Calculated properties

compound & symmetry & method & remark & formation energy per atom [eV atom⁻¹] \\
\hline
CsCaLaCl6 & P312 & PET-MAD-S 1.6 (machine-learned potential) & - & -2.66 \\
Cu$_{2}$GaSe$_{4}$Tl & I-42m & N12 & - & -0.31 \\
As$_{2}$SSe$_{2}$ & C2/m & LDA & - & -0.16 \\
Ca3Ag & P-6m2 & BEEF-vdW & - & -0.10 \\
W2AgRh & Pmm2 & PET-OMat-S (machine-learned potential) & - & 0.30 \\
NaAgLiRhH6 & F-43m & PET-OMAD-S (machine-learned potential) & - & -0.22 \\
ordered Mg$_{0.5}$Cd$_{0.5}$Pt & I4/mmm & HSE06 & - & -0.73 \\
MgHgTe2 & Cm & r2SCAN+rVV10 & doubtful: it includes the strain energy of another functional's geometry & -0.58 \\
Ba3SrO4 & Pm-3m & WC & - & -2.61 \\
γ-lead tetragermanate & - & LDA & doubtful: it includes the strain energy of another functional's geometry & -1.88 \\
GeZr$_{2}$ & I4/mcm & r2SCAN+rVV10 & - & -0.84 \\
Ba$_{2}$GeO$_{6}$Pb & P2$_{1}$ & r²SCAN & - & -2.13 \\
Cu$_{2}$GeTe$_{4}$Zn & I-42m & r2SCAN+SOC & doubtful: it includes the strain energy of another functional's geometry & -0.22 \\
ordered ZrTe$_{0.25}$Se$_{0.75}$ & I4mm & RPA@r2SCAN & - & -1.24 \\
CaRh2O6 & P-31m & PBEsol & - & -1.24 \\
CNTa$_{2}$V$_{2}$ & Imm2 & r2SCAN+SOC & - & -0.65 \\